| Crystal | Space group | System | Theory | Calculated band-gap energy [eV] |
|---|---|---|---|---|
| Ba₂Lu₂O₅ | P4/mmm, no. 123 | -3% biaxial strain in the (001) plane | DSH+SOC | 4.70 |
| Pb₈S₃SeTe₄ | R3̄m, no. 166 | - | MS0 | 0.70 |
| sulfurous anhydride (SO₂) | Aea2, no. 41 | - | HSE06+D3 | 4.54 |
| CsRbNaAlH₆ | F4̄3m, no. 216 | +1% biaxial strain in the (001) plane, other dimensions held | r²SCAN | 2.72 |